First-principles data

Ni2Zn13 (space group P-1) | r2SCAN meta-GGA (remark: −0.65 eV on another face) | r2SCAN Ead(OH): -0.87 eV
RaAu₂Bi₄ intermetallic (space group P4₂/mnm, #136), (110) surface | r2SCAN meta-GGA | r2SCAN Ead(OH): -0.66 eV | r2SCAN Ead(OOH): 2.67 eV | E_ads(OH) − E_ads(OOH) (r2SCAN): -3.334 eV
palladium lead selenide (Pd₅PbSe₂) (space group I4/mmm, #139), (001) surface, slab: large | r2SCAN meta-GGA | r2SCAN Ead(OH): 1.69 eV | r2SCAN Ead(OOH): 4.87 eV | E_ads(OH) − E_ads(OOH) (r2SCAN): -3.177 eV
Fe₄Ni₅Zn intermetallic (space group Pmmm, #47), (110) surface, slab: large | r2SCAN meta-GGA | r2SCAN Ead(OH): -1.01 eV
Pd3Au2Bi (space group P-3m1), (11-20) surface | r2SCAN meta-GGA | r2SCAN Ead(OH): 0.79 eV
NaVO2 (space group R-3m), (0001) surface, slab: large | r2SCAN meta-GGA | r2SCAN Ead(OH): -1.467 eV
SmZrPt6 (space group P4/mmm), (112) surface | r2SCAN meta-GGA | r2SCAN Ead(OH): -0.85 eV | r2SCAN Ead(OOH): 2.54 eV | E_ads(OH) − E_ads(OOH) (r2SCAN): -3.391 eV
niobium gallium boride (Nb₄GaB) (space group P4/mcc, #124) | r2SCAN meta-GGA (remark: −2.23 eV and −2.33 eV on other faces) | r2SCAN Ead(OH): -1.939 eV
Ca₃Pt₄Al₇ intermetallic (space group I4/mmm, #139), (001) surface, slab: large | r2SCAN meta-GGA | r2SCAN Ead(OH): -1.82 eV | r2SCAN Ead(OOH): 1.70 eV | E_ads(OH) − E_ads(OOH) (r2SCAN): -3.521 eV